Within r2SCAN meta-GGA, monoclinic TeSe3O12 (space group P2, monoclinic) (+4.5% shear strain between [001] and [010]) is found to have a strain energy per atom of 5.621 meV atom⁻¹ and a stress in shear of 3.622 GPa.
orthorhombic SiSSe (space group Ima2, orthorhombic) (+2% biaxial strain in the (010) plane, other dimensions held) was studied in r2SCAN+D3(BJ), where its strain energy per atom equals 4.076 meV atom⁻¹ and its average in-plane stress (tensile positive) equals 1.211 GPa.
rhombohedral In3Al2AsSb4 (space group R3m, rhombohedral) (-1% biaxial strain in the (10-10) plane) was studied in GGA-PBEsol, where its strain energy per atom equals 1.656 meV atom⁻¹ and its average in-plane stress (tensile positive) equals -0.900 GPa.
Within GGA-PBEsol, rhombohedral In4NP3 (space group R3m, rhombohedral) (+3% biaxial strain in the (0001) plane) is found to have a strain energy per atom of 16.84 meV atom⁻¹ and an average in-plane stress (tensile positive) of 3.839 GPa.
trigonal In2AlN3 (space group P-3m1, trigonal) (+2.4% biaxial strain in the (0001) plane, other dimensions held) was studied in GGA-PBEsol, where its strain energy per atom equals 18.42 meV atom⁻¹ and its average in-plane stress (tensile positive) equals 10.72 GPa.
Within GGA-PBEsol, orthorhombic LiGaSSe (space group I212121, orthorhombic) (-3% biaxial strain in the (010) plane) is found to have a strain energy per atom of 7.849 meV atom⁻¹ and an average in-plane stress (tensile positive) of -2.045 GPa.
cubic Li4Cl3Br (space group Pm-3m, cubic) (+1.2% biaxial strain in the (001) plane) was studied in r2SCAN meta-GGA, where its strain energy per atom equals 0.946 meV atom⁻¹ and its average in-plane stress (tensile positive) equals 0.688 GPa.
Within r2SCAN meta-GGA, Al4NPAs2 (space group P-42m) (-2% biaxial strain in the (001) plane) is found to have a strain energy per atom of 7.577 meV atom⁻¹ and an average in-plane stress (tensile positive) of -3.376 GPa.
orthorhombic Ba2Au2Sn (space group Immm, orthorhombic) (+3% biaxial strain in the (100) plane, other dimensions held) was studied in MACE-MPA-0 (machine-learned potential), where its strain energy per atom equals 13.39 meV atom⁻¹ and its average in-plane stress (tensile positive) equals 2.084 GPa.
Within r2SCAN+SOC, tetragonal LuSc3S4F4 (space group I4mm, tetragonal) (+2.25% biaxial strain in the (110) plane, other dimensions held) is found to have a strain energy per atom of 11.56 meV atom⁻¹ and an average in-plane stress (tensile positive) of 5.421 GPa.
monoclinic Ba4Y3LuO10 (space group Cm, monoclinic) (-1% biaxial strain in the (010) plane) was studied in GGA-PBEsol, where its strain energy per atom equals 1.761 meV atom⁻¹ and its average in-plane stress (tensile positive) equals -1.586 GPa.
Within Stillinger-Weber (force field), zinc-blende HgS (+1% uniaxial strain along [001], other dimensions held) is found to have a strain energy per atom of 0.721 meV atom⁻¹ and a uniaxial stress (tension positive) of 0.915 GPa.
Within WC, zinc-blende AlAs (+1.2% shear strain between [001] and [110]) is found to have a strain energy per atom of 0.528 meV atom⁻¹ and a stress in shear of 0.615 GPa.
TeS (space group P1) (-1% biaxial strain in the (001) plane) was studied in optPBE-vdW, where its strain energy per atom equals 0.464 meV atom⁻¹ and its average in-plane stress (tensile positive) equals -0.210 GPa.
monoclinic Mg2ZnO3 (space group Cc, monoclinic) (+2.4% biaxial strain in the (001) plane, other dimensions held) was studied in GGA-PBEsol, where its strain energy per atom equals 12.29 meV atom⁻¹ and its average in-plane stress (tensile positive) equals 6.594 GPa.
Within DFT-LDA, orthorhombic SnGe3Si6 (space group Imm2, orthorhombic) (+3% biaxial strain in the (100) plane) is found to have a strain energy per atom of 21.33 meV atom⁻¹ and an average in-plane stress (tensile positive) of 5.077 GPa.